Calculated properties

zirconium silicate (ZrSiO4) (I-4m2, tetragonal), (100)-oriented surface, 7.4 Å film
functional: DFT-PBE
ionization potential: 5.88 eV

K3AgCrSeO8 (P3m1, trigonal)
functional: DFT-PBE
remark: doubtful
hole mass (harmonic mean over directions): 7.764 m_e

D019 Fe3Ge (P63/mmc, hexagonal)
functional: PW91
magnetic moment: 1.54 μB/atom
measured: saturation moment per atom 1.65 μB (ε (hexagonal))

Be2CdZnTeSe3 (Cm, monoclinic)
functional: PET-OMat-S (machine-learned potential)
shear modulus (Hill average): 29.41 GPa
Young's modulus (Hill average): 75.01 GPa
highest zone-centre vibration of the computed cell: 493.1 cm⁻¹
energy of mixing from Be2CdZnTe4 and Be2CdZnSe4 in the Cm structure: 0.706 meV/atom

NiPt7 (P4/mmm, tetragonal), far pair
functional: vdW-DF
density of states within about 0.4 eV of the Fermi level: 1.577 states/eV per atom
spin polarisation near the Fermi level: -14.63 %
net spin moment of the cell: 3.065 μB
largest spin moment on one atom: 0.696 μB

Sc3In2Ga3 (P-6m2, hexagonal)
functional: DFT (LDA)
density of states within about 0.4 eV of the Fermi level: 0.800 states/eV per atom

PdPt (P4/nmm, tetragonal), (100)-oriented surface, 6.9 Å film
functional: DFT-r2SCAN
calculated band gap: 0.00 eV

silver (Ag), Zn_Ag center, 1 in 27
functional: DFT (LDA)
remark: doubtful
substitution energy: -0.03 eV

Si2CGe (P3m1, trigonal), (11-20)-oriented surface, 6.9 Å film
functional: DFT-PBE
electron affinity: 4.43 eV

tantalum digermanide (TaGe2) (P6222, hexagonal), (0001)-oriented surface, 11.3 Å film
functional: DFT-r2SCAN
work function: 4.43 eV

ordered PbSe0.25S0.75 (Pm-3m, cubic)
functional: DFT-PBE
density: 7.489 g/cm³
mean distance to the nearest neighbour: 3.030 Å
lattice constant a: 6.061 Å
mean distance from S to its 6 nearest neighbours: 3.030 Å
mean distance from Se to its 6 nearest neighbours: 3.030 Å

wurtzite MgTe (P63mc), Se substituting for Te, 1 in 18
functional: DFT-PBEsol
lattice constant a: 4.543 Å
lattice constant c: 7.376 Å
mean distance from the doped site to its 4 nearest neighbours: 2.610 Å
change in volume per atom: -1.340 %

Tl4O3 (P21/m), sheet, 1 layer
functional: rev-vdW-DF2
ionization potential: 4.79 eV

ordered PbTe0.5S0.5 (P4/mmm, tetragonal), (110)-oriented surface, 6.3 Å film
functional: rev-vdW-DF2
ionization potential: 4.53 eV

silicon (Si)
functional: DFT-PBE
calculated smallest direct gap: 2.568 eV
measured: smallest direct gap 3.48 eV

Nb3B2 (P4/mbm, tetragonal), O_B center, 1 in 12
functional: DFT-r2SCAN
density of states within about 0.4 eV of the Fermi level: 0.316 states/eV per atom

TiPdSi2 (Pmn21, orthorhombic), (100)-oriented surface, 7.8 Å film
functional: PET-OMAD-S (machine-learned potential)
surface energy: 1.41 J/m2

LiAg2Cd (Fm-3m), (110) surface, 7.0 Å film
functional: DFT-PBE
work function: 3.96 eV

Ba2CaReS6 (I4/m, tetragonal)
functional: DFT-PBE
remark: doubtful: the average over energy may be far from the value at the Fermi level itself, and can even change the other way
density of states within about 0.4 eV of the Fermi level: 0.532 states/eV per atom

Pb3Zr2TiO9 (Cm, monoclinic)
functional: SevenNet-0 (machine-learned potential)
volume: 14.4 Å³/atom

MgCdZnO3 (Cm, monoclinic)
functional: SevenNet-0 (machine-learned potential)
formation energy: -1.70 eV/atom

BiSbSeTe2 (R3m, rhombohedral), ultrathin sheet, 3 layers
functional: PBE+D3(BJ)
cleavage energy: 0.45 J/m2

CuAl (P4/mmm, tetragonal), (110)-oriented surface, 10.3 Å film
functional: DFT-r2SCAN
remark: doubtful: it includes the strain energy of another functional's geometry
surface energy: 1.31 J/m2

MnNiO2 (P4/mmm, tetragonal)
functional: DFT (LDA)
remark: not the ground state; doubtful: it includes the strain energy of another functional's geometry
formation energy: -1.07 eV/atom

AlIn2GaN2As2 (P2, monoclinic)
functional: DFT-PBE
formation energy: -0.09 eV/atom

ordered Hf0.5Zr0.5O2 (C2/m, monoclinic), Sb_Zr center, 25% Sb
functional: DFT-PBE
lattice constant a: 11.49 Å
lattice constant b: 4.036 Å
lattice constant c: 8.073 Å
mean distance from the doped site to its 6 nearest neighbours: 2.145 Å
change in volume per atom: 1.017 %

ZrSiC2 (R3m, rhombohedral), (11-20)-oriented surface, 8.2 Å film
functional: SevenNet-l3i5 (machine-learned potential)
surface energy: 0.90 J/m2

wurtzite SiGe (P63mc), (10-10) surface, 16.9 Å film, hydrogen-capped
functional: DFT-r2SCAN
distance between the film's outermost nuclei other than H: 14.57 Å
shortest distance between two atoms other than H: 2.385 Å

Cu3Au-type Pt3Zn
functional: PW91
remark: doubtful: it includes the strain energy of another functional's geometry
formation energy: -0.28 eV/atom

3R-niobium disulfide
functional: r2SCAN+rVV10
density of states within about 0.2 eV of the Fermi level: 0.831 states/eV per atom
mean Fermi velocity: 2.517 10⁵ m/s

ZrPtSi (Pnma, orthorhombic), (010)-oriented surface, 3.9 Å film
functional: SCAN
work function: 4.44 eV

ordered Ta0.5Nb0.5N (Imm2, orthorhombic), (010)-oriented surface, 7.2 Å film
functional: DFT (LDA)
work function: 4.98 eV